Computed values

RbMn₂F₇ (Cmmm) by PBE+U → energy of formation -2.82 eV per atom
zinc-blende aluminum arsenide (F4̄3m), -0.75% uniaxial strain parallel to [111] by WC (remark: doubtful: the result may have an error that comes from the set-up or the analysis) → mean electron mass 0.31 electron masses [lab value: unstrained AlAs (zincblende, F-43m): electron mass 0.35 m_e (X minimum)]
MoCu₅ (R3̄c) by LDA → volume 11.8 Å³ per atom
Ag3Ga5 (Amm2) by PBE (remark: doubtful: it includes the strain energy of another functional's geometry) → energy of formation 0.02 eV per atom
RuIrNiAl (R3m) by SevenNet-l3i5 (machine-learned potential) → elastic constant C11 289.0 GPa, elastic constant C12 217.1 GPa, elastic constant C13 102.8 GPa, elastic constant C33 360.4 GPa, elastic constant C44 19.48 GPa
Gd₃Cu₈In (P6₃/mmc) by PBE+U → energy of formation -0.17 eV per atom
InAlPAs (Pmm2) by PET-MAD-S 1.6 (machine-learned potential) → bulk modulus 67 GPa
Mn₃Ir₂Al₃ (P6̄m2), -1% uniaxial strain parallel to [0001] by PBE → density of states within about 0.2 eV of the Fermi level 0.577 states/eV per atom, spin polarisation near the Fermi level -28.22 %, largest spin moment on one atom 3.250 μB, energy relative to the unstrained cell 1.020 meV/atom, uniaxial stress, positive in tension -2.681 GPa
ordered Ta₀.₄Nb₀.₆N (P6̄m2) by PBEsol → volume 10.6 Å³ per atom
Ga3Al3N4As2 (Pmm2) by r²SCAN → volume 14.1 Å³ per atom
TaNi₃Cu₃Ga (Pmmm), -2.4% uniaxial strain parallel to [100] by PBEsol (remark: doubtful) → uniaxial stress, positive in tension -1.328 GPa
In2SeS, sheet by PBEsol → calculated smallest direct gap 1.839 eV
cadmium chloride (R3̄m), (0001)-plane biaxial strain: +1.5% by LDA → energy relative to the unstrained cell 2.281 meV/atom, mean in-plane stress, positive in tension 1.060 GPa
Pd₂Ge (Pnma), keeping the Ni₂Ge lattice by LDA → calculated band gap 0.00 eV
ordered W₀.₁₂₅Mo₀.₈₇₅ (P2/m) by EAM (force field) → shear modulus (Hill average) 128.9 GPa, Young's modulus (Hill average) 334.5 GPa
Ba2FeNbO6 (P4/mmm), no spin by LDA (remark: doubtful: it includes the strain energy of another functional's geometry) → energy relative to the ferromagnetic start 352.3 meV per Fe atom
Ag₂CuSn (Pm), +2.4% uniaxial strain parallel to [010] by LDA → density of states within about 0.2 eV of the Fermi level 0.288 states/eV per atom
Sc₂GaAlO₆ (Cm) by PBEsol → mean electron mass 0.50 electron masses
phosphorus pentafluoride (P6₃/mmc), sheared by +6.75% between the [11̄00] and [0001] axes by HSE06@PBE → calculated band gap 10.09 eV
In₂GaSe₂S, ultrathin sheet by PBEsol → calculated band gap 1.59 eV
scandium antimonide (Fm3̄m), keeping the ScBi lattice by PET-OMat-S (machine-learned potential) → shear modulus (Hill average) 28.00 GPa, Young's modulus (Hill average) 70.69 GPa, elastic constant C11 104.8 GPa, elastic constant C12 21.94 GPa, elastic constant C44 21.43 GPa
SrCaHf₂O₆ (P4/mmm) by PBEsol → calculated smallest direct gap 3.958 eV
NbSiC2 (P63mc), -1.6% uniaxial strain along [11-20] by PBE → density of states within about 0.2 eV of the Fermi level 0.437 states/eV per atom, energy relative to the unstrained cell 3.141 meV/atom, uniaxial stress, positive in tension -5.022 GPa
CaPd₂Cd (Fm3̄m) by optB88-vdW → energy of formation -0.62 eV per atom